DFT results

With BLYP, we obtain for quartz (silica) (P3221) a total energy with respect to the C2221 structure of 15.53 meV per atom.
Calculations on CdSn2ZnO4 (Imm2) (at 1.5 GPa) with DFT-LDA yield a CBM effective mass of 0.70 m_e.
Calculations on Zn3SiO5 (P4/nmm) with HSE06@PBE yield a computed lowest direct bandgap of 3.435 eV.
Experimentally, unstrained WO3 (P21/c) has an electron mass of 0.9 m_e (298 K, approximate value). With DFT-LDA, we obtain for tungsten trioxide (WO3) (Cmcm) (+4.5% shear, axes [001] and [100]) a CBM effective mass of 0.36 m_e.